DFT results

compound & space group & system & functional & remark & result \\
\hline
TlNiGaF6 & P312 & neutral Li interstitial, 27-atom cell & hybrid DFT (HSE06) & - & computed widest gap near the Fermi level 4.555 eV; computed gap between filled and empty levels 0.000 eV; net spin moment of the cell 5 μB; largest spin moment on one atom 1.537 μB \\
orthorhombic O$_5$Sr$_2$Zn$_3$ & Immm & (010)-oriented surface, 4.2 Å film & DFT (r2SCAN) & - & electron affinity 2.7 eV \\
triclinic RbSb$_2$Se$_4$ & P$\bar{1}$ & - & r²SCAN+D3(BJ)-ATM & - & computed smallest direct gap 1.864 eV \\
Ag$_3$Al$_7$ & - & (110) surface slab, about 12 Å thick ({551} on the underlying cubic axes), with In for the outermost Al & DFT (PBEsol) & - & density of states within about 0.2 eV of the Fermi level 0.393 states/eV per atom \\
monoclinic AlMo$_5$Nb$_6$ & C2/m & neutral missing molybdenum atom (site 3 of 3), 24-atom cell & OFR2 & - & density of states within about 0.4 eV of the Fermi level 0.738 states/eV per atom \\
triclinic MgPb$_6$S$_7$ & P$\bar{1}$ & antimony atom occupying a sulfur lattice site (site 4 of 4), 1 in 14 & DFT (PBEsol) & - & substitution energy 2.5 eV \\
trigonal CTaTi & P3m1 & (11$\bar{2}$0)-oriented surface, 4.6 Å film & optB88-vdW & doubtful & work function 3.3 eV \\
BaSrAg2P2 & P-3m1 & - & B1WC & - & computed widest gap near the Fermi level 0.855 eV; computed gap between filled and empty levels 0.855 eV \\
trigonal Cd$_3$MgS$_6$Zn$_2$ & P31m & - & EV93 & - & mean electron effective mass 0.23 m_e \\
In4TeS3 & Pm & - & DFT (r2SCAN) & - & computed widest gap near the Fermi level 1.379 eV; computed gap between filled and empty levels 1.379 eV \\
tetragonal AlPt$_9$Ta$_2$ & P4/mmm & niobium atom occupying a tantalum lattice site, 1 in 4 & hybrid DFT (HSE06) & - & density of states within about 0.4 eV of the Fermi level 0.469 states/eV per atom \\
tetragonal As$_2$Co$_4$Hf & P4$_2$/mnm & - & HISS & - & net magnetic moment 0.9 μB/atom \\
ScHf2Pt2 & P4/mbm & Ti substituting for Sc, 1 in 6 & DFT (r2SCAN) & - & lattice constant a 7.547 Å; lattice constant c 3.400 Å; mean distance from the doped site to its 14 nearest neighbours 3.131 Å; change in volume per atom -0.651 % \\
orthorhombic HgO$_3$Zn$_2$ & Fdd2 & (010)-oriented surface, 10.2 Å film & DFT (PBEsol) & - & ionization energy 5.8 eV \\
Sc2ZrTaNi8Ga4 & Imm2 & - & DFT (PBEsol) & - & volume 14 Å³/atom \\
BaAgBi & P4/nmm & (100) surface, 7.5 Å film & SevenNet-0 (machine-learned potential) & - & surface energy 0.3 J/m2 \\